Simulation summary

MgHgTe2 (C2/c), Al substituting for Mg, 25% Al by HSE => theoretical widest gap near the Fermi level 0.752 eV, theoretical gap between filled and empty levels 0.000 eV